Calculated properties

When Ca3MnO4 [C2/m] (at 300 kelvin) is calculated with r²SCAN+U, the frequency below which phonons contribute 50% of κL is 94 cm-1 and the frequency below which phonons contribute 90% of κL is 313 cm-1. We ran r²SCAN+U on Ba3CoNb2O9 [P-3m1] (at 300 K) and found that its frequency below which phonons contribute 50% of κL is 62 cm-1 and its frequency below which phonons contribute 90% of κL is 262 cm-1. We ran r²SCAN on Ca3Zr2SnN6 [C2/m] (at 300 kelvin) and found that its frequency below which phonons contribute 50% of κL is 79 cm-1 and its frequency below which phonons contribute 90% of κL is 243 cm-1. We ran r²SCAN on t-LaNbO4 (at 600 kelvin) and found that its frequency below which phonons contribute 50% of κL is 64 cm-1 and its frequency below which phonons contribute 90% of κL is 355 cm-1. We ran r²SCAN on CeZnPO [R-3m] (at 600 K) and found that its frequency below which phonons contribute 50% of κL is 48 cm-1 and its frequency below which phonons contribute 90% of κL is 114 cm-1. We ran r²SCAN on BaPtGeO6 [P312] (at 600 kelvin) and found that its frequency below which phonons contribute 50% of κL is 57 cm-1 and its frequency below which phonons contribute 90% of κL is 156 cm-1. When BiPtScO6 [P42nm] (at 300 K) is calculated with r²SCAN, the frequency below which phonons contribute 50% of κL is 62 cm-1 and the frequency below which phonons contribute 90% of κL is 127 cm-1. When olivine-type Ca2SnS4 (at 300 kelvin) is calculated with r²SCAN+rVV10, the frequency below which phonons contribute 50% of κL is 39 cm-1 and the frequency below which phonons contribute 90% of κL is 109 cm-1. When Ca4BiPO [I4mm] (at 300 kelvin) is calculated with r²SCAN, the frequency below which phonons contribute 50% of κL is 43 cm-1 and the frequency below which phonons contribute 90% of κL is 242 cm-1. When CuAl2-type Ta2Ni (at 300 kelvin) is calculated with r²SCAN, the frequency below which phonons contribute 50% of κL is 74 cm-1 and the frequency below which phonons contribute 90% of κL is 198 cm-1. When tetragonal YOF (at 300 kelvin) is calculated with r²SCAN, the frequency below which phonons contribute 50% of κL is 116 cm-1 and the frequency below which phonons contribute 90% of κL is 443 cm-1. When YScO3 [Pnma] (at 300 K) is calculated with r²SCAN, the frequency below which phonons contribute 50% of κL is 69 cm-1 and the frequency below which phonons contribute 90% of κL is 296 cm-1.